Calculated properties

Compound, Space group, System, Theory, Result
Sc2FePt, -, "(110) thin film, ~11 Å thick, outermost Fe replaced by Cu", DFT-PBEsol, avg. NN distance rNN 2.677 Å; out-of-plane distance between the outermost atoms 9.127 Å; nearest-neighbor distance between a substituted site and the rest of the film 2.609 Å
Ru2CoAl3, P4/mmm, "(101)-oriented surface, thickness t = 13.9 Å", DFT-PBEsol, avg. NN distance rNN 2.487 Å; film thickness t from the outermost nuclear positions 12.69 Å; minimum distance between any two atoms 2.384 Å
Mg4Ag3Sn, R-3m, "(11-20)-oriented surface, thickness t = 11.8 Å", DFT (r2SCAN), avg. NN distance rNN 2.849 Å; film thickness t from the outermost nuclear positions 10.04 Å; minimum distance between any two atoms 2.792 Å
Zr2Ti2C3, C2/m, "(010) surface, 4.8 Å film", DFT (r2SCAN), avg. NN distance rNN 2.098 Å; film thickness t from the outermost nuclear positions 3.094 Å; minimum distance between any two atoms 2.000 Å
NiCu2Zn3, P4/mmm, "(110)-oriented surface, thickness t = 3.7 Å", DFT (r2SCAN), avg. NN distance rNN 2.475 Å; film thickness t from the outermost nuclear positions 2.160 Å; minimum distance between any two atoms 2.436 Å
Sc2ZrO, P6_3/mmc, "(10-10)-oriented surface, thickness t = 5.4 Å", DFT (r2SCAN), avg. NN distance rNN 2.355 Å; film thickness t from the outermost nuclear positions 5.997 Å; minimum distance between any two atoms 2.146 Å
AuAgSn2, P2_1/m, "(001)-oriented surface, thickness t = 21.1 Å", DFT (r2SCAN), avg. NN distance rNN 2.831 Å; film thickness t from the outermost nuclear positions 20.32 Å; minimum distance between any two atoms 2.767 Å
BaMg2As2, I4/mmm, "(100)-oriented surface, thickness t = 4.3 Å", hybrid DFT (HSE06), avg. NN distance rNN 2.696 Å; film thickness t from the outermost nuclear positions 3.705 Å; minimum distance between any two atoms 2.565 Å
Y4RhNi, C2/c, "(110)-oriented surface, thickness t = 12.4 Å", DFT (r2SCAN), avg. NN distance rNN 2.721 Å; film thickness t from the outermost nuclear positions 10.60 Å; minimum distance between any two atoms 2.599 Å
CoPd2Al3, P4/mmm, "(110) surface, 8.2 Å film", DFT (r2SCAN), avg. NN distance rNN 2.511 Å; film thickness t from the outermost nuclear positions 6.341 Å; minimum distance between any two atoms 2.410 Å
Co3Al2Si, P4/mmm, "(110)-oriented surface, thickness t = 5.9 Å", DFT (r2SCAN), avg. NN distance rNN 2.380 Å; film thickness t from the outermost nuclear positions 4.112 Å; minimum distance between any two atoms 2.284 Å
In2PSb, -, "(110) thin film, ~9 Å thick, outermost P replaced by As", DFT-PBEsol, avg. NN distance rNN 2.624 Å; out-of-plane distance between the outermost atoms 7.328 Å; nearest-neighbor distance between a substituted site and the rest of the film 2.596 Å